DFT results

We ran rev-vdW-DF2//r²SCAN+rVV10 on the reaction Mo(CO)5* + H2 → Mo(CO)5(H2) (which leaves the surface) on β-Si3N4(0001) with 6.0 OH and 6.0 NH per nm², carrying the product of Mo(CO)6 → Mo(CO)5* + CO (lateral cell area: 1.50 nm²) (remark: not checked against measurements; the saddle may be that of another motion; the slab has a lower form) and found that its activation barrier (from the adsorbed state) is 0.63 eV and its transition-state energy (relative to the separated reactants) is 0.55 eV.
We ran HSE06 on r²SCAN geometries on an In atom (neighbours O at 2.08, 2.09, 2.11, 2.17 and 2.28 Å; H at 2.02 Å; nearest metal Ga at 2.99 Å; 2.02 Å from the defect) at an O vacancy holding two H (charge +1; as two H on metals; the missing O was bonded to 3 In and 1 Zn; nearest metals Zn at 1.7 Å, In at 2.3 Å, In at 2.3 Å, In at 2.5 Å and Zn at 3.0 Å) in a-InGaZnO4 (remark: a learned potential made the glass; the structure isn't a minimum in HSE06; this form is never the stable one in HSE06) and found that its net s spin on the atom (in its PAW sphere) is -0.005 electrons, its net p spin on the atom (in its PAW sphere) is 0.004 electrons and its net d spin on the atom (in its PAW sphere) is 0.011 electrons.
We ran ωB97M-V/C-PCM//B3LYP-D4 with no outer waters and a literature proton hydration energy on the acid dissociation [Mn(OH)(H2O)5]²⁺ ⇌ [Mn(OH)2(H2O)4]⁺ + H⁺ in water (remark: the same calculation in ωB97M-V/SMD missed its lab check) and found that its pKa at 25 °C is -5.9.
We ran DFT (LDA) on wurtzite AlN with La on 16.7% of the cation sites ((0001) film at +2% biaxial strain, one quasi-random Al40La8N48 cell) (remark: the same calculation in r2SCAN+rVV10 missed its lab check) and found that its electromechanical coupling kt² is 8.2 %.